First-principles data

With mBJ, we obtain for B1 N2 Sc1 in C2/m a calculated minimum direct band gap of 1.003 eV.
With GFN1-xTB (tight binding), we obtain for S1 Se1 Zr1 in R3m (remark: doubtful: it relaxed to a cell whose proportions differ from the given one's by over 8%) a calculated minimum direct band gap of 0.513 eV.
Calculations on Sn2GeSi3N8 in Pm (+1.5% shear strain between [010] and [100]) with HSE06@PBE yield a calculated minimum direct band gap of 3.226 eV.
Calculations on In1 Na1 S2 in R$\bar{3}$m (+3% biaxial strain in the (0001) plane, other dimensions held) with HSE06@PBE yield a calculated minimum direct band gap of 2.832 eV.
With DFT-PBEsol, we obtain for Al1 As4 Ga3 in Amm2 (+6.75% shear strain between [100] and [010]) a calculated minimum direct band gap of 0.433 eV. Experiment gives Ga0.75Al0.25As (alloy, F-43m) a band gap of 1.81 eV (film, 300 K, direct, reflectivity).
With DFT (LDA), we obtain for In1 N3 Y2 in P$\bar{3}$m1 a calculated minimum direct band gap of 0.756 eV.
Calculations on Al1 As1 Ga3 P3 in Cm (+1.5% biaxial strain in the (001) plane) with HSE06@PBE yield a calculated minimum direct band gap of 1.915 eV.
With DFT-PBE, we obtain for yttrium phosphide in F$\bar{4}$3m a calculated minimum direct band gap of 1.642 eV. In experiments on YP (Fm-3m), the band gap is 1.0 eV.